| formula | space group | case | method | remark | result |
|---|---|---|---|---|---|
| InGaZnO4 | P2/m | Al on Ga's site next to a vacancy of Ga, Ga and Zn ordered in rows, charge -3, atom: Ga with 5 O at 1.87 to 2.02 Å, 3.0 Å from the defect | r2SCAN ΔSCF | such values missed their lab check, which had only other elements | Ga 2p core-electron binding energy shift (ΔCEBE) relative to the pristine lattice -1.38 eV; initial-state term of ΔE$_B$(Ga 2p) (defective minus perfect crystal) -1.38 eV; final-state term of the Ga 2p CLS (referenced to the defect-free bulk) 0.00 eV |
| amorphous In-Ga oxide (In:Ga = 3:1) | - | Ga atom (with a share of the trapped electrons; neighbours O at 1.86, 1.87 and 1.99 Å; nearest metal In at 2.79 Å; 1.6 Å from the defect) at an O vacancy (charge 0; the missing O was bonded to 3 In and 1 Ga; nearest metals Ga at 1.6 Å, In at 1.9 Å, In at 2.4 Å, In at 2.5 Å and In at 3.7 Å) | LAK ΔSCF on r2SCAN geometries | not checked against measurements; a learned potential made the glass | Ga 2p core-level shift (CLS) from the mean Ga binding energy in the pristine film -0.12 eV |
| amorphous indium gallium zinc oxide with an atomic ratio of In:Ga:Zn = 3:1:1 | - | Ga atom (with a share of the trapped electrons; neighbours O at 1.85, 1.85, 1.89 and 1.91 Å; nearest metal In at 2.95 Å; 2.2 Å from the defect) at an O vacancy (charge 0; the missing O was bonded to 3 In and 1 Ga; nearest metals In at 2.1 Å, In at 2.1 Å, Ga at 2.2 Å, In at 2.4 Å and In at 2.6 Å) | r2SCAN ΔSCF | not checked against measurements; a learned potential made the glass; it may ionize in a larger cell | Ga 2p core-level shift (CLS) from the mean Ga binding energy in the pristine film 0.42 eV |
| amorphous indium gallium zinc oxide with an atomic ratio of In:Ga:Zn = 1:4:1 | - | Ga atom (with a share of the trapped electrons; neighbours O at 1.84, 1.86 and 1.92 Å; nearest metal In at 2.59 Å; 2.91 Å from the defect) at an O vacancy holding one H (charge -1; as H on metal; the missing O was bonded to 3 Ga; nearest metals Ga at 1.8 Å, Ga at 2.0 Å, Ga at 2.3 Å, In at 2.8 Å and Ga at 2.9 Å) | r2SCAN ΔSCF | not checked against measurements; a learned potential made the glass; metals trap two of the electrons, and in HSE06 such forms are almost never as stable as charge +1; includes a lasting rearrangement of the glass; without the cell's charged background, about 0.2 eV higher per unit of positive charge | Ga 2p core-level shift (CLS) from the mean Ga binding energy in the pristine film -0.36 eV |
| amorphous indium gallium zinc oxide with an atomic ratio of In:Ga:Zn = 1:3:6 | - | Ga atom (neighbours O at 1.85, 1.91 and 1.91 Å; H at 1.60 Å; nearest metal Zn at 2.84 Å; 1.6 Å from the defect) at an O vacancy holding one H (charge +1; as H on metal; the missing O was bonded to 1 Ga and 3 Zn; nearest metals Ga at 1.7 Å, Zn at 2.1 Å, Zn at 2.4 Å, Zn at 2.8 Å and Zn at 3.3 Å) | LAK ΔSCF on r2SCAN geometries | not checked against measurements; a learned potential made the glass; without the cell's charged background, about 0.2 eV higher per unit of positive charge | Ga 2p core-level shift (CLS) from the mean Ga binding energy in the pristine film 0.45 eV |
| amorphous In-Ga-Zn oxide (In:Ga:Zn = 2:3:1) | - | Ga atom (neighbours O at 1.81 and 1.89 Å; H at 1.58 and 1.62 Å; nearest metal Ga at 3.03 Å; 1.58 Å from the defect) at an O vacancy holding two H (charge 0; as two H on metals; the missing O was bonded to 2 In, 1 Ga and 1 Zn; nearest metals In at 1.8 Å, Ga at 2.1 Å, Zn at 2.4 Å, In at 2.4 Å and In at 3.4 Å) | r2SCAN ΔSCF | not checked against measurements; a learned potential made the glass | Ga 2p core-level shift (CLS) from the mean Ga binding energy in the pristine film -0.11 eV |
| amorphous HfO$_2$/amorphous InGaZnO$_4$ heterostructure | - | Ga atom (bonded to 5 O at 1.84 to 2.03 Å; 1.0 Å into the amorphous InGaZnO4 from the interface) in a stack | r2SCAN ΔSCF on HSE06 geometries | atoms' shifts narrowly missed their lab check; one small model of the interface | Ga 2p binding energy shift relative to the average inside the amorphous InGaZnO$_4$ -0.55 eV |
| silicon | - | defect pair of gallium on a lattice site and zinc on a lattice site, charge -1, atom: Ga with 3 Si at 2.37 Å and 1 Zn at 2.88 Å, part of the defect | r2SCAN ΔSCF | such values missed their lab check, which had only other elements; one k-point can split like atoms by about 0.3 eV; less sure, as charge may have moved towards the hole | Ga 2p binding energy minus that of gallium substituting for silicon in charge state -1 0.73 eV; final-state relaxation contribution to the Ga 2p BE shift (reference: Ga on the Si sublattice at charge -1) -0.05 eV |
| amorphous In-Ga-Zn oxide (In:Ga:Zn = 2:1:1) | - | Ga atom (neighbours O at 1.83, 1.87 and 1.92 Å; H at 1.60 Å; nearest metal In at 2.97 Å; 1.6 Å from the defect) at an O vacancy holding one H (charge +1; as H on metal; the missing O was bonded to 1 In, 1 Ga and 1 Zn; nearest metals Ga at 1.8 Å, In at 2.3 Å, Zn at 2.6 Å, Ga at 3.3 Å and Zn at 3.5 Å) | r2SCAN ΔSCF | not checked against measurements; a learned potential made the glass; without the cell's charged background, about 0.2 eV higher per unit of positive charge | Ga 2p core-level shift (CLS) from the mean Ga binding energy in the pristine film 0.36 eV |
| amorphous In-Ga-Zn oxide (In:Ga:Zn = 1:2:1) | - | Ga atom (neighbours O at 1.86, 1.90 and 1.98 Å; H at 1.55 Å; nearest metal Zn at 2.86 Å; 1.55 Å from the defect) at an O vacancy holding one H (charge -1; as H on metal; the missing O was bonded to 3 Ga; nearest metals In at 1.6 Å, Zn at 1.7 Å, In at 2.6 Å, Ga at 2.7 Å and Zn at 3.9 Å) | HSE06 ΔSCF on r2SCAN geometries | not checked against measurements; a learned potential made the glass; metals trap two of the electrons, and in HSE06 such forms are almost never as stable as charge +1; without the cell's charged background, about 0.2 eV higher per unit of positive charge | Ga 2p core-level shift (CLS) from the mean Ga binding energy in the pristine film -0.18 eV |
| amorphous indium gallium zinc oxide with an atomic ratio of In:Ga:Zn = 1:1:4 | - | Ga atom (with a share of the trapped electrons; neighbours O at 1.89, 1.97 and 2.01 Å; nearest metal Zn at 2.45 Å; 1.55 Å from the defect) at an O vacancy (charge 0; the missing O was bonded to 1 Ga and 3 Zn; nearest metals Zn at 1.5 Å, Ga at 1.6 Å, Zn at 2.2 Å, Zn at 2.6 Å and Zn at 2.8 Å) | r2SCAN ΔSCF | not checked against measurements; a learned potential made the glass; includes a lasting rearrangement of the glass | Ga 2p core-level shift (CLS) from the mean Ga binding energy in the pristine film -0.23 eV |
| amorphous SiO2 on β-Ga2O3(010) | - | Ga atom (bonded to 6 O at 1.82 to 2.18 Å; 2.2 Å into the β-Ga2O3 from the interface) in a stack | r2SCAN ΔSCF on HSE06 geometries | atoms' shifts narrowly missed their lab check; one small model of the interface | Ga 2p BE shift vs. the mean BE inside β-Ga$_2$O$_3$ 0.08 eV |
| amorphous In-Ga-Zn oxide (In:Ga:Zn = 4:1:1) | - | Ga atom (with a share of the trapped electrons; neighbours O at 1.90, 1.92 and 1.97 Å; nearest metal Ga at 2.80 Å; 1.55 Å from the defect) at an O vacancy (charge 0; the missing O was bonded to 2 In and 2 Ga; nearest metals Ga at 1.5 Å, Ga at 1.7 Å, In at 2.3 Å, In at 2.4 Å and Ga at 3.4 Å) | LAK ΔSCF on r2SCAN geometries | not checked against measurements; a learned potential made the glass; the structure isn't a minimum in HSE06 | Ga 2p core-level shift (CLS) from the mean Ga binding energy in the pristine film -0.21 eV |
| monoclinic gallium oxide | - | defect pair of an aluminum dopant on a gallium site and interstitial gallium, charge +3, on the Ga site with 4 O at 1.84 to 1.87 Å, atom: Ga with 4 O at 1.75 to 1.92 Å and 1 Ga at 2.61 Å, part of the defect | r2SCAN ΔSCF | such values missed their lab check, which had only other elements | ΔE$_B$(Ga 2p) relative to the perfect-crystal Ga site average 1.77 eV; Ga 2p initial-state CLS vs. site-averaged Ga in the defect-free host 1.91 eV; final-state contribution to the Ga 2p core-level shift relative to the average over Ga sites in the perfect crystal -0.14 eV |
| SiO2 on GaN(1-100) | - | Ga atom (bonded to 1 O at 1.81 Å and 3 N at 1.96 to 1.99 Å; 0.6 Å into the GaN from the interface) in a stack | PBEsol ΔSCF on HSE06 geometries | atoms' shifts narrowly missed their lab check; one small model of the interface | Ga 2p core-level shift with respect to the mean binding energy in the GaN interior 0.18 eV; Ga 2p core-level shift in the initial-state approximation, referenced to the mean line inside the GaN -0.19 eV; total minus initial-state Ga 2p core-level shift (both relative to the mean line inside the GaN) 0.37 eV |
| amorphous indium gallium zinc oxide with an atomic ratio of In:Ga:Zn = 1:3:2 | - | Ga atom (with a share of the trapped electrons; neighbours O at 1.84, 1.85 and 1.89 Å; nearest metal Ga at 2.87 Å; 1.67 Å from the defect) at an O vacancy (charge 0; the missing O was bonded to 2 Ga and 1 Zn; nearest metals Ga at 1.6 Å, Ga at 1.7 Å, Zn at 1.8 Å, Ga at 3.7 Å and Zn at 3.9 Å) | LAK ΔSCF on r2SCAN geometries | not checked against measurements; a learned potential made the glass | Ga 2p core-level shift (CLS) from the mean Ga binding energy in the pristine film -0.30 eV |
| amorphous indium-gallium oxide (1:1 In:Ga) | - | Ga atom (neighbours O at 1.84, 1.88, 1.91 and 1.93 Å; nearest metal Ga at 2.95 Å; 2.35 Å from the defect) at an O vacancy (charge +2; the missing O was bonded to 1 In and 2 Ga; nearest metals Ga at 2.3 Å, Ga at 2.3 Å, Ga at 2.6 Å, Ga at 2.8 Å and In at 3.1 Å) | r2SCAN ΔSCF | not checked against measurements; a learned potential made the glass; without the cell's charged background, about 0.2 eV higher per unit of positive charge | Ga 2p core-level shift (CLS) from the mean Ga binding energy in the pristine film 0.56 eV |
| gallium nitride | - | defect pair of a tin dopant on a gallium site and the nitrogen vacancy, charge +2, atom: Ga with 3 N at 1.89 to 1.90 Å, 2.1 Å from the defect | HSE06 ΔSCF on r2SCAN geometries | such values missed their lab check, which had only other elements | Ga 2p core-electron binding energy shift (ΔCEBE) relative to the pristine lattice 1.36 eV |
| amorphous gallium-zinc oxide (2:1 Ga:Zn) | - | Ga atom (with a share of the trapped electrons; neighbours O at 1.86, 1.91, 2.05 and 2.08 Å; nearest metal Zn at 2.35 Å; 1.82 Å from the defect) at an O vacancy (charge 0; the missing O was bonded to 1 Ga and 2 Zn; nearest metals Zn at 1.3 Å, Ga at 1.8 Å, Zn at 2.8 Å, Ga at 3.0 Å and Zn at 3.1 Å) | HSE06 ΔSCF on r2SCAN geometries | not checked against measurements; a learned potential made the glass; includes a lasting rearrangement of the glass | Ga 2p core-level shift (CLS) from the mean Ga binding energy in the pristine film -1.46 eV |
| amorphous indium-gallium oxide (1:2 In:Ga) | - | Ga atom (with a share of the trapped electrons; neighbours O at 1.87, 1.87 and 1.89 Å; nearest metal In at 2.49 Å; 1.61 Å from the defect) at an O vacancy (charge 0; the missing O was bonded to 1 In and 2 Ga; nearest metals Ga at 1.6 Å, Ga at 1.8 Å, In at 2.2 Å, Ga at 3.2 Å and Ga at 3.5 Å) | LAK ΔSCF on r2SCAN geometries | not checked against measurements; a learned potential made the glass | Ga 2p core-level shift (CLS) from the mean Ga binding energy in the pristine film -0.05 eV |
| amorphous gallium-zinc oxide (1:1 Ga:Zn) | - | Ga atom (with a share of the trapped electrons; neighbours O at 1.83, 1.90 and 1.95 Å; nearest metal Ga at 2.38 Å; 2.29 Å from the defect) at an O vacancy holding one H (charge -1; as H on metal; the missing O was bonded to 3 Ga; nearest metals Ga at 1.8 Å, Ga at 1.9 Å, Ga at 2.3 Å, Zn at 3.1 Å and Zn at 3.2 Å) | r2SCAN ΔSCF | not checked against measurements; a learned potential made the glass; metals trap two of the electrons, and in HSE06 such forms are almost never as stable as charge +1; without the cell's charged background, about 0.2 eV higher per unit of positive charge | Ga 2p core-level shift (CLS) from the mean Ga binding energy in the pristine film -0.42 eV |
| amorphous SiO$_2$/amorphous InGaZnO$_4$ heterostructure | - | Ga atom (bonded to 4 O at 1.83 to 1.90 Å; 2.4 Å from the defect's centre; 6.0 Å into the amorphous InGaZnO4 from the interface) at an O vacancy with added H (charge +3; 6.3 Å into the amorphous InGaZnO4 from the interface) in a stack | HSE06 ΔSCF | atoms' shifts narrowly missed their lab check; one small model of the interface; includes a wider rearrangement of the stack; atoms move off their sites; the passivant doesn't stay bonded at the defect | ΔBE (Ga 2p, same atom, with defect minus without) 0.98 eV |
| amorphous gallium-zinc oxide (1:2 Ga:Zn) | - | Ga atom (neighbours O at 1.84, 1.84, 1.85 and 1.86 Å; nearest metal Zn at 2.76 Å), melt-quench model no. 1, without defects | LAK ΔSCF on r2SCAN geometries | not checked against measurements; a learned potential made the glass | Ga 2p core-level shift (CLS) from the mean Ga binding energy in the pristine film -0.07 eV |
| Al$_2$O$_3$/In$_{0.5}$Ga$_{0.5}$As(001) stack (cation-terminated substrate) | - | Ga atom (bonded to 1 H at 1.57 Å, 1 O at 1.86 Å and 2 As at 2.48 to 2.59 Å; 0.5 Å into the In0.5Ga0.5As from the interface) in a stack | r2SCAN ΔSCF on HSE06 geometries | atoms' shifts narrowly missed their lab check; one small model of the interface; the alloy is an ordered stand-in | Ga 2p core-level shift with respect to the mean binding energy in the In$_{0.5}$Ga$_{0.5}$As interior -0.40 eV |